Computed values

1. monoclinic SrLa2TiO6 (C2/m): HSE mean distance between the strontium site and the 6 closest atoms 2.441 angstrom